DFT results

Task: estimate the PBEsol result for tetragonal La5Ag4Cu (P4/mmm) (remark: without LO-TO splitting).
Answer: ω_max(Γ) 110 cm⁻¹